Calculated properties

## ScOs2 (P63/mmc)
phonons alone in r2SCAN, at 300 K results
mean free path of electrons at 300 K in r2SCAN: 2.0 nm